DFT results

2H-BaMnO3 (No. 194), ferromagnetic by DFT (PBEsol) => formation energy per atom -2.35 eV per atom
BaCaTa2O6 (No. 121) by DFT (PBE) => formation energy per atom -2.78 eV per atom
ordered Sn0.5Si0.125Ge0.375 (No. 156) by AM05 (remark: doubtful: it includes the strain energy of another functional's geometry) => formation energy per atom 0.07 eV per atom
LaRhSn3 (I4mm) by optB88-vdW => formation energy per atom -0.65 eV per atom
MgCdZn2Se4 (Pm) by DFT (LDA) (remark: doubtful: it includes the strain energy of another functional's geometry) => formation energy per atom -0.75 eV per atom
ZnSiPAs (No. 24) by DFT (PBE) => formation energy per atom -0.25 eV per atom
Mg2Zn2S3Se (Pm) by DFT (PBEsol) (remark: doubtful: it includes the strain energy of another functional's geometry) => formation energy per atom -1.03 eV per atom
Zn3Al2SnO8 (No. 8) by MACE-MPA-0 (machine-learned potential) => formation energy per atom -2.16 eV per atom
Ti2TaNbN4 (No. 25) by SevenNet-0 (machine-learned potential) => formation energy per atom -1.41 eV per atom
In2Ga2P3Sb (No. 38) by LAK (remark: doubtful: it includes the strain energy of another functional's geometry) => formation energy per atom -0.36 eV per atom
AuAg2AsO4 (No. 121) by SevenNet-l3i5 (machine-learned potential) => formation energy per atom -0.45 eV per atom
PbSiP2 (P3m1) by PBE+D3(BJ) => formation energy per atom 0.08 eV per atom